bare TiN(100) versus amorphous HfO2 with 6.7 OH per nm², initial uptake of tetrakis(dimethylamido)hafnium after the inhibitor pyridine (100 Pa; a full layer wherever it stays), precursor supplied at 10 Pa by transition-state theory on optB88-vdW//r2SCAN+rVV10 (no better than guessing on published processes) (remark: r2SCAN+rVV10 missed its lab check on sticking probabilities; first steps on ideal surfaces, not a film's selectivity; one patch of a glass that a learned potential made; this approach missed its lab check on selectivity; uptake on TiN(100) may be too low) → log10 of the uptake rate on TiN(100) over that on HfO2 (150 °C) -72.1, log10 of the uptake rate on TiN(100) over that on HfO2 (250 °C) -60.5, log10 of the uptake rate on TiN(100) over that on HfO2 (350 °C) -52.6